DFT results

## Pt7Ni2 (space group P-31m), spins ferromagnetic
PBEsol+SOC results
net moment: 0.31 μB per atom

## BaAl2SnO6 (space group P4/mmm)
r2SCAN results
reflectance at 589 nm: 15.01 %
refractive index at 589 nm: 2.031
extinction coefficient at 589 nm: 0.611
refractive index at 193 nm: 2.177
extinction coefficient at 193 nm: 0.397